First-principles data

Within TASK, near-interfacial O_i defect in an a-HfO2/a-In2O3 stack (in a-HfO2 0.0 Å from interface 1, nearest neighbours 1 Hf + 2 O when q = +2, 2 Hf + 1 In when q = -2) (remark: one site in one model; a metastable level in HSE06; not converged with the cell's size; the same calculation in HSE06 missed its lab check) is found to have a (0/-1) charge transition level above the a-In2O3 VBM of 1.34 eV and a (-1/-2) charge transition level above the a-In2O3 VBM of 0.72 eV.